Calculated properties

When CH2CHCHCH2 on the N/Ti-terminated (100) surface of TiN is calculated with rev-vdW-DF2, the closest C(ads)–Ti(surf) contact is 2.25 Å and the largest C-C bond length inside the adsorbate is 1.46 Å. When ZnEt2 adsorbed on chlorinated rutile TiO2(110), with 2.6 terminal Cl and 2.6 bridging Cl per nm² (molecularly adsorbed at 0.87 per nm²) is calculated with r²SCAN+rVV10 (remark: at best metastable, as a reacted form is lower in r2SCAN+rVV10), the shortest bond length between an C atom of the adsorbate and an Ti atom of the surface is 2.65 Å, the maximum change in Zn–C bond length upon adsorption is 0.044 Å, the largest change in d(C–C) from the free to the adsorbed molecule is -0.020 Å and the maximum change in C–H bond length upon adsorption is 0.012 Å. We ran rev-vdW-DF2 on SiMe4 adsorbed on bare Ti(0001) (molecularly adsorbed at 0.84 per nm²) (remark: the program warned about an electronic state) and found that its shortest bond length between an C atom of the adsorbate and an Ti atom of the surface is 2.28 Å. When cyclopentadiene adsorbed on Si/Ti-terminated Ti5Si3(0001) is calculated with rev-vdW-DF2 (remark: the program warned about an electronic state), the closest C(ads)–Ti(surf) contact is 2.12 Å, the closest C(ads)–Si(surf) contact is 2.27 Å, the closest H(ads)–Ti(surf) contact is 2.02 Å and the largest C-C bond length inside the adsorbate is 1.53 Å.